DFT results

With r²SCAN+rVV10, we obtain for Br$_6$KNaTh (P$\bar{3}$1c, #163) an atomic volume of 36 Å³ per atom.
With DFT-r2SCAN, we obtain for FeGa$_2$Ir$_3$ (P4/mmm, #123) an atomic volume of 14 Å³ per atom.